Simulation summary

Mg₄SiS₆ [#9]
functional: r2SCAN
ΔE_f: -1.41 eV per atom

Ca₃Ag₃Ga₈ [#71]
functional: r2SCAN
magnetic moment per atom: 0.00 Bohr magnetons per atom

Y₅ZrN₆ [#12]
functional: r2SCAN
ΔE_f: -1.98 eV per atom

CsYSe₄ [#125], (001) slab
functional: r2SCAN
E_surf: 0.30 J m-2